Computed values

Q: What does rev-vdW-DF2 on r2SCAN+rVV10 geometries give for one He atom in amorphous Si3N4 (remark: not checked against measurements; a learned potential made the glass)?
A: The median activation energy of permeability for 5 model cells (peak of the lowest-barrier path across the glass, gas-phase reference) is 2.25 eV and the diffusion energy barrier ΔE_diff (top of the easiest pathway through the glass, with the lowest-energy site as zero), median value for 5 cells is 2.11 eV.

Q: What does r2SCAN+rVV10 give for one Ar atom in organosilicate glass (SiCOH) with 25% of its bridges as Si-CH2-Si (Si32C16O48H32 model) (remark: not checked against measurements; the glass is a bond-switching model)?
A: The median activation energy of permeability for 5 model cells (peak of the lowest-barrier path across the glass, gas-phase reference) is 0.62 eV, the permeation activation energy EP including zero-point energy (highest point of the easiest path across the glass, gas-phase reference, 5-cell median) is 0.64 eV, the diffusion energy barrier ΔE_diff (top of the easiest pathway through the glass, with the lowest-energy site as zero), median value for 5 cells is 0.86 eV and the ZPE-corrected diffusion barrier (highest point on the lowest-barrier path through the glass, relative to the most stable site, median of 5 cells) is 0.87 eV.

Q: What does r2SCAN on r2SCAN+rVV10 geometries give for one H2O molecule in amorphous SiO2 (low density) (diffusion bottleneck in a single cell, its center 3.04 Å from the closest atom of the guest-free glass, closest contact d(H–O) = 2.51 Å) (remark: not checked against measurements; the glass is a bond-switching model; one of the path's saddles is unconfirmed, so the barrier may be too low; a lower path may be missing)?
A: The permeation barrier (highest point on the lowest-barrier path through the glass, relative to the free gas) is -0.17 eV and the percolation barrier for diffusion through the glass, measured from the deepest site is 0.22 eV.

Q: What does r2SCAN+rVV10 give for one Kr atom in amorphous SiN:H containing 20 at.% hydrogen (modeled as Si44N62H26) (passing through the bottleneck of one cell (ring of 6 Si and 6 N), centred 0.92 Å from the nearest atom of the undeformed glass, tightest contact Kr to H at 2.26 Å) (remark: not checked against measurements; the glass is a bond-switching model)?
A: The permeation barrier (highest point on the lowest-barrier path through the glass, relative to the free gas) is 5.17 eV, the percolation barrier for diffusion through the glass, measured from the deepest site is 5.56 eV and the ΔZPE (permeation barrier) is 0.03 eV.

Q: What does PBE0-D3(BJ) on r2SCAN+rVV10 geometries give for one Cl2 molecule in P-doped silica glass (PSG, atomic P/Si = 1/8, Si32P4O74 supercell) (diffusion bottleneck in a single cell, its center 1.71 Å from the closest atom of the guest-free glass, closest contact d(Cl–O) = 2.73 Å) (remark: not checked against measurements; the glass is a bond-switching model; the gas only turns or shifts at the saddle)?
A: The permeation barrier (highest point on the lowest-barrier path through the glass, relative to the free gas) is 1.78 eV and the percolation barrier for diffusion through the glass, measured from the deepest site is 2.34 eV.

Q: What does rev-vdW-DF2 on r2SCAN+rVV10 geometries give for one triplet O2 molecule in silicon oxycarbide (amorphous, 9 at% C, 0 at% H, model formula Si42C10O64) (at the limiting constriction of one model cell, a ring with 7 Si and 7 O, centered 2.36 Å from the closest atom of the gas-free glass, tightest contact O–O at 2.48 Å) (remark: not checked against measurements; the glass is a bond-switching model; the search can miss sites where the gas takes an electron or reacts)?
A: The permeation barrier (highest point on the lowest-barrier path through the glass, relative to the free gas) is 0.62 eV and the percolation barrier for diffusion through the glass, measured from the deepest site is 0.88 eV.

Q: What does r2SCAN+rVV10 give for one Ar atom in amorphous SiCN:H with a hydrogen content of 39 at.% (simulation cell Si36N22C28H54) (one cell's bottleneck, 13 Si/10 C/3 N ring, center 1.73 Å from nearest pristine-glass atom, min. contact 2.40 Å (Ar–H)) (remark: not checked against measurements; the glass is a bond-switching model; the top is approximate, as no saddle converged)?
A: The permeation barrier (highest point on the lowest-barrier path through the glass, relative to the free gas) is 0.63 eV, the percolation barrier for diffusion through the glass, measured from the deepest site is 0.87 eV and the ΔZPE (permeation barrier) is 0.02 eV.

Q: What does PBE0-D3(BJ) on r2SCAN+rVV10 geometries give for one H2O molecule in hydrogenated amorphous silicon carbide (SiC:H) with 42% H (modelled as Si40C44H60) (at one cell's bottleneck, centred 1.59 Å from the nearest atom of the undisturbed glass, closest contact H to H 1.77 Å) (remark: not checked against measurements; the glass is a bond-switching model; what the saddle joins is unconfirmed; the barrier is only a lower bound for its path; a lower path may be missing)?
A: The permeation barrier (highest point on the lowest-barrier path through the glass, relative to the free gas) is 0.40 eV and the percolation barrier for diffusion through the glass, measured from the deepest site is 0.77 eV.

Task: estimate the rev-vdW-DF2 on r2SCAN+rVV10 geometries result for one Kr atom in HfSiO4 in non-crystalline form (bottleneck geometry for a single cell: centre to nearest atom of the empty glass 1.94 Å, ring composition 3 Hf, 4 Si and 7 O, shortest guest–glass separation Kr···O 2.53 Å) (remark: not checked against measurements; a learned potential made the glass; bonds of the glass change).
Answer: permeation barrier (highest point on the lowest-barrier path through the glass, relative to the free gas) 2.79 eV and percolation barrier for diffusion through the glass, measured from the deepest site 2.45 eV

Task: estimate the r2SCAN+rVV10 result for one N2 molecule in amorphous Si36O75H6 cell representing SiO2 with one OH per six silicon atoms (remark: not checked against measurements; the glass is a bond-switching model; in some cells the top is approximate, as no saddle converged, or the barrier is only a lower bound for its path).
Answer: median activation energy of permeability for 5 model cells (peak of the lowest-barrier path across the glass, gas-phase reference) 0.76 eV, permeation activation energy EP including zero-point energy (highest point of the easiest path across the glass, gas-phase reference, 5-cell median) 0.80 eV, diffusion energy barrier ΔE_diff (top of the easiest pathway through the glass, with the lowest-energy site as zero), median value for 5 cells 1.02 eV and ZPE-corrected diffusion barrier (highest point on the lowest-barrier path through the glass, relative to the most stable site, median of 5 cells) 1.04 eV

Task: estimate the r2SCAN+rVV10 result for one Xe atom in organosilicate glass (SiCOH) with two methyl groups to three Si (modelled as Si27C18O45H54) (at one cell's bottleneck, centred 1.8 Å from the nearest atom of the undisturbed glass, closest contact Xe to H 2.89 Å) (remark: not checked against measurements; the glass is a bond-switching model; the top is approximate, as no saddle converged).
Answer: permeation barrier (highest point on the lowest-barrier path through the glass, relative to the free gas) 0.41 eV, percolation barrier for diffusion through the glass, measured from the deepest site 0.67 eV and ΔZPE (permeation barrier) 0.01 eV

Q: What does r2SCAN on r2SCAN+rVV10 geometries give for one CO molecule in borophosphosilicate glass (Si28B6P4O75, B:P:Si = 3:2:14) (remark: not checked against measurements; the glass is a bond-switching model; in some cells what the saddle joins is unconfirmed, or the top is approximate, as no saddle converged)?
A: The median activation energy of permeability for 5 model cells (peak of the lowest-barrier path across the glass, gas-phase reference) is 0.96 eV and the diffusion energy barrier ΔE_diff (top of the easiest pathway through the glass, with the lowest-energy site as zero), median value for 5 cells is 0.97 eV.

Q: What does r2SCAN+rVV10 give for one HF molecule in fluorosilicate glass (SiOF) with 7% F (modelled as Si36F8O68) (at one cell's bottleneck, in a ring of 6 Si and 6 O atoms, centred 2.26 Å from the nearest atom of the undisturbed glass, closest contact H to O 1.56 Å) (remark: not checked against measurements; the glass is a bond-switching model)?
A: The permeation barrier (highest point on the lowest-barrier path through the glass, relative to the free gas) is 0.03 eV, the percolation barrier for diffusion through the glass, measured from the deepest site is 0.56 eV and the ΔZPE (permeation barrier) is 0.09 eV.

Q: What does rev-vdW-DF2 on r2SCAN+rVV10 geometries give for one Ar atom in amorphous Si2N2O (at one cell's bottleneck, in a ring of 6 Si, 5 N and 1 O atoms, centred 1.82 Å from the nearest atom of the undisturbed glass, closest contact Ar to N 2.39 Å) (remark: not checked against measurements; a learned potential made the glass)?
A: The permeation barrier (highest point on the lowest-barrier path through the glass, relative to the free gas) is 4.47 eV and the percolation barrier for diffusion through the glass, measured from the deepest site is 3.47 eV.

Task: estimate the r2SCAN on r2SCAN+rVV10 geometries result for one H2 molecule in Al2O3 in non-crystalline form (passing through a ring of 5 Al and 5 O at one periodic cell's bottleneck, centred 1.83 Å from the nearest atom of the undisturbed structure, closest contact 1.95 Å between H of the gas and O of the glass) (remark: not checked against measurements; a learned potential made the glass).
Answer: permeation barrier (highest point on the lowest-barrier path through the glass, relative to the free gas) 2.01 eV and percolation barrier for diffusion through the glass, measured from the deepest site 1.72 eV

Task: estimate the PBE0-D3(BJ) on r2SCAN+rVV10 geometries result for one triplet O2 molecule in amorphous SiBCN with 8 at.% H (Si28B24N54C8H10 model) (one cell's bottleneck, 7 Si/4 B/11 N ring, center 1.86 Å from nearest pristine-glass atom, min. contact 2.14 Å (O–H)) (remark: not checked against measurements; the glass is a bond-switching model; the search can miss sites where the gas takes an electron or reacts; for the intact gas, which may also react with the glass).
Answer: permeation barrier (highest point on the lowest-barrier path through the glass, relative to the free gas) 0.86 eV